First-principles data

Al1 Co1 Nb2 Ru1 [C2/c, #15] by GGA-PBEsol -> electronic DOS in a window of about ±0.4 eV centered on the Fermi energy 0.898 states/eV per atom, highest Γ-point phonon frequency of the simulation cell 414.6 cm⁻¹, mixing energy relative to Nb₂Co₂Al and Nb₂Ru₂Al in the Immm structure -2.806 meV per atom
Ca2Ru3O8 [C2/m], neutral Cu interstitial, 26-atom cell by r²SCAN -> electronic DOS in a window of about ±0.4 eV centered on the Fermi energy 0.352 states/eV per atom, DOS spin polarization near EF -60.39 %, total magnetization of the cell 6.998 μ_B, maximum local spin moment 1.130 μ_B
Ag8 As1 [I4/mmm, #139], Au substituting for Ag (next to 10 Ag and 2 As), sublattice concentration 1/24 by r2SCAN+SOC -> electronic DOS in a window of about ±0.4 eV centered on the Fermi energy 0.291 states/eV per atom
C15 YbIr₂ by r²SCAN (remark: doubtful: two programs disagree under PBEsol) -> electronic DOS in a window of about ±0.4 eV centered on the Fermi energy 0.804 states/eV per atom
Mo15 Sb11 Si1 [Cm, #8] by r²SCAN -> electronic DOS in a window of about ±0.4 eV centered on the Fermi energy 0.542 states/eV per atom
Co6 Nb1 Pt3 Ti2 [Pm, #6] by HSE12s -> electronic DOS in a window of about ±0.4 eV centered on the Fermi energy 0.322 states/eV per atom
Co1 Rh1 [P3m1, #156], Ag substituting for Rh (site 5 of 7), x_Ag = 4.76% by GGA-PBEsol -> electronic DOS in a window of about ±0.4 eV centered on the Fermi energy 1.266 states/eV per atom, DOS spin polarization near EF -14.26 %, total magnetization of the cell 40.83 μ_B, maximum local spin moment 1.893 μ_B
Co1 Ga1 Ge1 [Pnma, #62], As substituting for Ge, x_As = 25% by WC -> electronic DOS in a window of about ±0.4 eV centered on the Fermi energy 0.580 states/eV per atom
Hf3 O1 [P6₃22, #182], N substituting for O, sublattice concentration 1/6 by SG4 -> electronic DOS in a window of about ±0.4 eV centered on the Fermi energy 0.573 states/eV per atom
MoAl5 [P6322] by HISS -> electronic DOS in a window of about ±0.4 eV centered on the Fermi energy 0.145 states/eV per atom
Co1 Nb1 P1 [Pnma, #62] by LDA -> electronic DOS in a window of about ±0.4 eV centered on the Fermi energy 0.721 states/eV per atom
Ge3 N1 Zr5 [P6₃/mcm, #193], neutral N vacancy, supercell of 36 atoms by r2SCAN+SOC -> electronic DOS in a window of about ±0.4 eV centered on the Fermi energy 0.450 states/eV per atom
Ge2 Ru7 Si5 [P4/mmm, #123], Al substituting for Si (site 2 of 3), x_Al = 10% by r²SCAN -> electronic DOS in a window of about ±0.4 eV centered on the Fermi energy 0.157 states/eV per atom
Hf6CN5 [R-3], As substituting for N (site 1 of 3), 1 in 20 by mTASK -> electronic DOS in a window of about ±0.4 eV centered on the Fermi energy 0.182 states/eV per atom
O5 Sr2 Ti2 [P4/mmm, #123], neutral interstitial Sr, supercell of 36 atoms by GGA-PBEsol -> electronic DOS in a window of about ±0.4 eV centered on the Fermi energy 0.354 states/eV per atom
hexagonal iron germanide [P6/mmm, #191], Ta substituting for Ge (site 2 of 2), sublattice concentration 1/18 by HISS -> electronic DOS in a window of about ±0.4 eV centered on the Fermi energy 0.274 states/eV per atom, DOS spin polarization near EF -0.75 %, total magnetization of the cell 45.17 μ_B, maximum local spin moment 2.768 μ_B